DFT results

InAs (F-43m) with Se replacing 3.7% of the As atoms (6.6×10²⁰ cm⁻³), periodic array of neutral dopants, at the undoped r2SCAN+rVV10 lattice, no spin-orbit coupling
functional: DFT (r2SCAN)
remark: not checked against measurements
shift of the valence band maximum on doping, referenced to the host atomic cores: -0.068 eV
fraction of spectral weight preserved at the valence band edge: 97 %
Se contribution to the valence band maximum: 1.4 %
doping-induced conduction band edge shift (aligned at the host cores): -0.089 eV
CBM spectral weight: 99 %
Se share of the CB edge: 1.6 %

P63mc ZnO containing 2.6×10²¹ cm⁻³ of Nb_Zn substitutional defects (6.25% of Zn sites), periodic array of neutral dopants, at the undoped r2SCAN lattice, no spin-orbit coupling
functional: TASK on r2SCAN geometries
remark: not checked against measurements
shift of the valence band maximum on doping, referenced to the host atomic cores: 0.001 eV
fraction of spectral weight preserved at the valence band edge: 72 %
Nb contribution to the valence band maximum: 0.1 %
minority-spin VBM minus majority-spin VBM: 0.007 eV
doping-induced conduction band edge shift (aligned at the host cores): -0.119 eV
CBM spectral weight: 94 %

Ge (Fd-3m) doped with 0.463 at.% substitutional In (2.0×10²⁰ cm⁻³), periodic array of neutral dopants, at the undoped r2SCAN lattice, no spin-orbit coupling, conduction band edge taken at L
functional: LAK on r2SCAN geometries
remark: not checked against measurements
shift of the valence band maximum on doping, referenced to the host atomic cores: 0.051 eV
fraction of spectral weight preserved at the valence band edge: 95 %
In contribution to the valence band maximum: 1.7 %
doping-induced conduction band edge shift (aligned at the host cores): 0.021 eV
CBM spectral weight: 99 %
In share of the CB edge: 0.2 %

P63mc GaN containing 2.7×10²¹ cm⁻³ of Se_N substitutional defects (6.25% of N sites), periodic array of neutral dopants, at the undoped r2SCAN lattice, no spin-orbit coupling
functional: TASK on r2SCAN geometries
remark: not checked against measurements; its carriers are neither clearly free nor bound
shift of the valence band maximum on doping, referenced to the host atomic cores: 0.254 eV
fraction of spectral weight preserved at the valence band edge: 60 %
Se contribution to the valence band maximum: 24 %

SiGe (F-43m) with Pb on 3.12% of the Si sites (7.3×10²⁰ cm⁻³), ordered alloy, periodic array of neutral dopants, at the undoped r2SCAN lattice, no spin-orbit coupling
functional: DFT (r2SCAN)
remark: not checked against measurements
shift of the valence band maximum on doping, referenced to the host atomic cores: 0.058 eV
fraction of spectral weight preserved at the valence band edge: 96 %
Pb contribution to the valence band maximum: 3.8 %
doping-induced conduction band edge shift (aligned at the host cores): -0.006 eV
CBM spectral weight: 93 %
Pb share of the CB edge: 1.9 %

InAs (F-43m) with Si replacing 1.56% of the In atoms (2.8×10²⁰ cm⁻³), periodic array of neutral dopants, at the undoped r2SCAN+rVV10 lattice, no spin-orbit coupling
functional: TASK on r2SCAN geometries
remark: not checked against measurements
shift of the valence band maximum on doping, referenced to the host atomic cores: -0.026 eV
fraction of spectral weight preserved at the valence band edge: 98 %
Si contribution to the valence band maximum: 0.1 %
doping-induced conduction band edge shift (aligned at the host cores): -0.078 eV
CBM spectral weight: 97 %
Si share of the CB edge: 1.5 %

Ge (Fd-3m) doped with 1.85 at.% substitutional Sb (8.1×10²⁰ cm⁻³), periodic array of neutral dopants, at the undoped r2SCAN lattice, no spin-orbit coupling, conduction band edge taken at L
functional: HSE06 on r2SCAN geometries
remark: not checked against measurements
shift of the valence band maximum on doping, referenced to the host atomic cores: -0.070 eV
fraction of spectral weight preserved at the valence band edge: 99 %
Sb contribution to the valence band maximum: 2.7 %
doping-induced conduction band edge shift (aligned at the host cores): -0.098 eV
CBM spectral weight: 99 %
Sb share of the CB edge: 3.5 %

3C polytype of SiC (F-43m) in which antimony substitutes for 0.926% of the silicon atoms (4.5×10²⁰ dopants per cm³), periodic array of neutral dopants, at the undoped r2SCAN lattice, no spin-orbit coupling
functional: DFT (r2SCAN)
remark: not checked against measurements
shift of the valence band maximum on doping, referenced to the host atomic cores: -0.018 eV
fraction of spectral weight preserved at the valence band edge: 99 %
Sb contribution to the valence band maximum: 0.3 %
doping-induced conduction band edge shift (aligned at the host cores): -0.031 eV
CBM spectral weight: 100 %
Sb share of the CB edge: 3.0 %